rev-vdW-DF2 gives orthorhombic intermetallic RuRh3Al4 [Pmmm, No. 47] an average DOS within approximately ±0.4 eV of the Fermi level of 0.196 states/eV per atom. GGA-PBEsol gives monoclinic ordered La3As1.5Sb0.5Bi [C2/m, No. 12] an average DOS within approximately ±0.4 eV of the Fermi level of 0.192 states/eV per atom and an excess enthalpy over a mechanical mixture of P4/mmm La2AsBi and P4/mmm La2AsSb of -0.110 meV atom⁻¹. DFT-LDA gives O substituting for C (site 2 of 3) in Ti6C5F [C2/m] (1 in 20) an average DOS within approximately ±0.4 eV of the Fermi level of 0.344 states/eV per atom. GGA-PBEsol gives Mn on the Mg site in tetragonal intermetallic Ba2MgAu3Zn4 [P-4m2, No. 115] (1 in 4) an average DOS within approximately ±0.4 eV of the Fermi level of 0.537 states/eV per atom, a spin polarization near EF of -7.28 %, a total magnetization of the cell of 3.647 Bohr magnetons and a maximum local spin moment of 3.849 Bohr magnetons.